ordered InAs0.25P0.75 (P-43m, #215) by GFN1-xTB (tight binding) → V/N 26.9 Å³ per atom
rutile HfO2 (001) surface, 9.7 Å thick by SevenNet-0 (machine-learned potential) → γ_surf 1.67 J m⁻²
MnFeCo (100) surface (Fmm2, #42), 4.1 Å thick by DFT-PBEsol → mean nearest-neighbor separation 2.365 Å, height difference between the highest and lowest nuclei in the film 2.911 Å, smallest interatomic separation 2.328 Å
α-Zr (10-10) surface, 8.3 Å thick by DFT-PBEsol → electronic DOS in a window of about ±0.4 eV centered on the Fermi energy 1.733 states/eV per atom
ordered Sn0.25Ge0.75O2 (C2, #5) by DFT-PBEsol → max. Γ phonon freq. (computed cell) 898.0 cm-1
NiRhCuAl (110) surface (Pmm2, #25), 8.6 Å thick by MACE-MPA-0 (machine-learned potential) → γ_surf 1.32 J m⁻²
orthorhombic SnF2 (001) surface, 12.4 Å thick by DFT-PBEsol (remark: doubtful: the cells may differ in a second way, such as a distortion that only some of them made, so their differences needn't come from the stated change) → mean nearest-neighbor separation 2.089 Å, height difference between the highest and lowest nuclei in the film 11.49 Å, smallest interatomic separation 2.084 Å
Ta2NbVO10 (Pm) by DFT-PBE → E_f -2.64 eV per atom
HfNbO4 (010) surface (Pmmn, #59), 5.4 Å thick by MACE-MPA-0 (machine-learned potential) → γ_surf 1.35 J m⁻²
Mg3SeTe2 (P6_3mc, #186), Ga_Mg (next to 1 Se and 3 Te), site fraction 1/18 by DFT-PBE → a-axis lattice constant 4.490 Å, c-axis length 21.93 Å, average distance from the dopant site to its 4 nearest neighbors 2.770 Å, relative variation of the volume per atom 0.311 %
B2 TiCo (110) surface (Pm-3m, #221), 8.4 Å thick by MEAM (force field) → γ_surf 2.69 J m⁻²
TaW3Si8 (010) surface (Cmmm, #65), 7.9 Å thick by DFT-PBE → E_vac − EF 4.41 eV
chalcopyrite MgSnP2 by DFT-PBE → V/N 25.5 Å³ per atom
HfZr2TiO8 (Cmmm), neutral O vacancy (next to 1 Ti and 2 Zr), 24-atom cell by LDA+U → calculated widest DOS gap near the Fermi level EF 2.538 eV, calculated HOMO-LUMO gap 0.095 eV
GaAlAsSb (Cm, #8), Cd_Ga (next to 2 As and 2 Sb), site fraction 1/8 by DFT-PBE → a-axis lattice constant 15.80 Å, b lattice parameter 4.172 Å, c-axis length 7.380 Å, average distance from the dopant site to its 4 nearest neighbors 2.717 Å, relative variation of the volume per atom 0.840 %
Ga2PSb (P3m1), neutral Ga vacancy (next to 3 P and 1 Sb), 36-atom cell, from the pure elements by DFT-PBEsol → formation energy E_f 2.12 eV